formula; space group; system; theory; remark; result
reaction Rh(EtCp)(chd)* → Rh(cyclo[CH2CHCHCHCHCH])(EtCp)* + H* on Rh(100); -; chd: 1,3-cyclohexadiene; rev-vdW-DF2; a lower path, on which other bonds change too, may exist; "length of the breaking C-H bond in the transition state 1.42 Å; ν‡ (magnitude of the imaginary frequency, fixed slab) 749 cm⁻¹; net Bader charge on the adsorbate in the activated complex 0.07 e; zero-point energy correction to the forward activation energy -0.12 eV"
(101)-oriented alpha-cristobalite SiO2 with a silanol number of 4.9 OH/nm2 (all single silanols); -; "reaction O-GaMe2* + Me2NNH2 → O-GaMe(NHNMe2)* + CH4 (co-reactant's ligand exchange; following O-H* + GaMe3 → O-GaMe2* + CH4; the grafted Ga is bonded to one O and one OH of the surface), A_cell = 1.63 nm²"; HSE06-D3(BJ)//r²SCAN+rVV10; -; E_LUMO − E_vac of the slab after reaction, with any gaseous byproduct removed -0.99 eV
aqueous equilibrium [Au(H2O)4]³⁺ + C10H12N2O8⁴⁻ ⇌ [Au(C10H13N2O8)(OH)]⁻ + 3 H2O; -; ligand, in any protonation state: ethylenediaminetetraacetate; r²SCAN-D4/SMD//B3LYP-D4 with no outer waters; "the same calculation in ωB97M-V/SMD missed its lab check; the method's mean absolute error on like measurements is 10.1 log units"; lg K for complex formation at 25 °C 86.5
4H-SiC; -; B-on-Si substitution neighboring antisite C on the Si sublattice, lowest formation energy configuration for each q; HSE06; "the pair may not be bound; its two charges lie on unlike sites or axes; not checked against measurements"; "thermodynamic transition level ε(0/-1) relative to the valence band maximum at a hydrostatic volumetric strain of -1.5% 0.799 eV; thermodynamic transition level ε(0/-1) relative to the valence band maximum at a hydrostatic volumetric strain of +1.5% 0.915 eV; CTL (0/-1) referenced to the valence band edge, -2% in-plane biaxial strain on (001) 0.583 eV; CTL (0/-1) referenced to the valence band edge, +2% in-plane biaxial strain on (001) 1.004 eV; Fermi level above EV at which the stable charge state changes between 0 and -1, for the lowest-energy defect orientation at -1% strain under uniaxial stress along [100] 0.797 eV; Fermi level above EV at which the stable charge state changes between 0 and -1, for the lowest-energy defect orientation at +1% strain under uniaxial stress along [100] 0.918 eV"
solid V2(OiPr)8; -; molecular crystal, space group P-1, 1 formula unit per primitive cell; rev-vdW-DF2; -; "mean bond length ⟨d(V–O)⟩ 1.895 Å; mean bridged V-V distance 3.205 Å; nearest H–H distance between neighbouring molecules 2.13 Å; minimum intermolecular C–H distance 2.89 Å; nearest C–C distance between neighbouring molecules 3.61 Å"
a-HfO2 with 6.7 OH per nm², modified by swapping OH for F at 3.3 per nm²; -; recoil ejection of F from the surface, 9.932 eV F recoil perpendicular to and away from the surface, site 1.93 Å below the outermost atom, 2 F–Hf surface bonds, cell area 1.19 nm², 0 K, one run; r²SCAN molecular dynamics; "the fragment may still share charge with the slab where its flight was stopped; a learned potential made the glass"; "potential energy gained by the system at time 5.42 fs 0.60 eV; potential energy gained by the system at time 11.14 fs 2.06 eV; potential energy gained by the system at time 16.38 fs 3.47 eV; potential energy gained by the system at time 23.51 fs 4.80 eV; potential energy gained by the system at time 31.67 fs 5.64 eV; potential energy gained by the system at time 39.13 fs 6.19 eV"
a-InGaZnO (In:Ga:Zn = 3:1:1); -; nearest metal to an H on metal at interstitial H (charge -1); HSE06 ΔSCF on r²SCAN geometries; "not checked against measurements; a learned potential made the glass; some sites include a lasting rearrangement of the glass; most sites probably have a lower form"; Zn 2p XPS BE shift variability between sites where the probed atom is Zn (1 SD, n = 11) 0.15 eV
HfZrO4; Pc; C-on-O substitution neighboring a La-on-Zr substitution, polar orthorhombic phase, Hf and Zr in alternate (001) planes, charge -1, at a 4-fold site of O, C1 symmetry, local vibrational mode: the only one, an asymmetric Hf-C-Zr stretch; RPBE at r²SCAN's lattice; its lab check passed, but had no case like this; ω_harm 853 cm⁻¹